[r2SCAN+rVV10 with HSE06 band edges] CsLiHgTe₂ (space group I4̄m2), native Te interstitial (Teᵢ): (+2/+1) double donor level above the valence band = 0.13 eV, (+2/+1) double donor level below the conduction band = 1.37 eV, (+1/0) donor level above the valence band = 0.35 eV, (+1/0) donor level below the conduction band = 1.15 eV
[HSE06] RuP3 (space group P-1), Ru vacancy, site 2i at 0.27 0.07 0.63 (remark: further charges may be stable): (+1/-1) transition level above the valence band = 0.72 eV, (+1/-1) transition level below the conduction band = 1.20 eV, (-1/-2) double acceptor level above the valence band = 1.47 eV, (-1/-2) double acceptor level below the conduction band = 0.46 eV